DFT results

ordered Mg₀.₅Hg₀.₅Se₀.₂₅S₀.₇₅ [Pm]; PBEsol (remark: doubtful); hole mass (harmonic mean over directions) 0.634 m_e
AgBSe₂ [P1̄], atomically thin sheet, N = 2 layers; r²SCAN+rVV10; hole mass (harmonic mean over directions) 1.770 m_e
SiSbTe₂S [P1]; PBEsol+D3(BJ); hole mass (harmonic mean over directions) 0.499 m_e
MgGa₂S₂Te₂ [P1]; TASK; hole mass (harmonic mean over directions) 1.026 m_e
HfPt₂S₂Se₄ [C2/m], atomically thin sheet, 1 monolayer; GLLB-SC; hole mass (harmonic mean over directions) 0.690 m_e
AgP₃O₈ [C2/m]; LDA; hole mass (harmonic mean over directions) 5.034 m_e
ThNAt [P4/nmm], atomically thin sheet, N = 3 layers; MS0; hole mass (harmonic mean over directions) 0.356 m_e
TlIn₄I₅ [Immm]; PBEsol (remark: doubtful); hole mass (harmonic mean over directions) 0.217 m_e
ordered Mg₀.₅Cd₀.₂₅Hg₀.₂₅Se [Cm]; N12; hole mass (harmonic mean over directions) 0.331 m_e; shear modulus (Hill average) 16.23 GPa; Young's modulus (Hill average) 43.67 GPa; highest zone-centre vibration of the computed cell 289.2 cm⁻¹; energy of mixing from MgCdSe2 and MgHgSe2 in the Cm structure 0.500 meV/atom; Poisson's ratio (Hill average) 0.346
ordered Ga₀.₅Al₀.₅Sb₀.₂₅P₀.₇₅ [Pm]; PBEsol; hole mass (harmonic mean over directions) 0.205 m_e; energy of mixing from GaAlSb2 and GaAlP2 in the R3m structure 48.70 meV/atom
Al₂Se₃ [Cmc2₁]; r²SCAN+rVV10; hole mass (harmonic mean over directions) 0.729 m_e
K₂MgSnTe₄ [I4̄2m]; PBEsol; hole mass (harmonic mean over directions) 0.580 m_e; shear modulus (Hill average) 11.52 GPa; Young's modulus (Hill average) 28.85 GPa; elastic constant C11 32.60 GPa; elastic constant C12 12.05 GPa; elastic constant C13 9.07 GPa
LiAgSb₂O₄ [Pm]; PBEsol (remark: doubtful); hole mass (harmonic mean over directions) 3.072 m_e
Sr₂MnTeO₆ [I4/m]; r2SCAN (remark: not the ground state; doubtful); hole mass (harmonic mean over directions) 1.005 m_e
WMo₂S₃Te₃ [Cm]; rVV10; hole mass (harmonic mean over directions) 0.957 m_e; shear modulus (Hill average) 30.71 GPa; Young's modulus (Hill average) 76.83 GPa; Poisson's ratio (Hill average) 0.251
CaBiBS₄ [C2/m]; rVV10; hole mass (harmonic mean over directions) 0.626 m_e
chalcopyrite MgSnSb₂; PBEsol; hole mass (harmonic mean over directions) 0.083 m_e; shear modulus (Hill average) 15.82 GPa; Young's modulus (Hill average) 41.83 GPa; elastic constant C11 52.84 GPa; elastic constant C12 32.25 GPa
Sr2CdPAs [Cmc21]; r²SCAN+D4; hole mass (harmonic mean over directions) 0.355 m_e
K2HfH6 [P-62m]; PBEsol; hole mass (harmonic mean over directions) 2.561 m_e; shear modulus (Hill average) 24.98 GPa; Young's modulus (Hill average) 61.87 GPa; elastic constant C11 70.22 GPa; elastic constant C12 23.96 GPa
Sc₄TlIn₃Se₈ [R3̄m]; r2SCAN; hole mass (harmonic mean over directions) 0.216 m_e; energy of mixing from ScInSe2 and ScTlSe2 in the R-3m structure 0.496 meV/atom
Ge₂Sb₂Se₅ [P3̄m1]; r2SCAN; hole mass (harmonic mean over directions) 0.191 m_e
CdZn₂S₂Te [P3m1]; PBEsol (remark: doubtful: the gap is so narrow that the bands may be inverted); hole mass (harmonic mean over directions) 0.186 m_e
K₂Au₄AsPSe₈ [P222]; TASK; hole mass (harmonic mean over directions) 0.707 m_e
Ba₄Ca₅Se₃Te₆ [C2]; rev-vdW-DF2; hole mass (harmonic mean over directions) 0.324 m_e
MgZnGeO₄ [Cm]; WC (remark: doubtful); hole mass (harmonic mean over directions) 2.401 m_e
Be₃HgS₄ [P4̄3m]; LMBJ; hole mass (harmonic mean over directions) 0.574 m_e
ordered KLi₂Sb₀.₅As₀.₅ [Pmm2]; PBEsol; hole mass (harmonic mean over directions) 0.345 m_e; shear modulus (Hill average) 12.26 GPa; Young's modulus (Hill average) 30.36 GPa; highest zone-centre vibration of the computed cell 430.6 cm⁻¹; energy of mixing from KLi2As and KLi2Sb in the Pmmn structure 6.177 meV/atom; Poisson's ratio (Hill average) 0.238
Tl₄InI₅ [Immm]; PBEsol (remark: doubtful); hole mass (harmonic mean over directions) 0.375 m_e
Cs₂TlAs [Amm2]; r2SCAN; hole mass (harmonic mean over directions) 2.361 m_e
Zn₂PbMnO₆ [R3]; PBEsol (remark: doubtful); hole mass (harmonic mean over directions) 3.732 m_e
ordered GaP₀.₅As₀.₅ [P2₁/m]; LDA; hole mass (harmonic mean over directions) 0.141 m_e
Sb2SeTe2 [P-1]; LAK; hole mass (harmonic mean over directions) 0.096 m_e